{"compound": "Mg5S3Se2", "space_group": "Cm", "system": "biaxially strained by +1.2% in the (001) plane", "method": "r2SCAN", "volume per atom [Å³ per atom]": 24.3}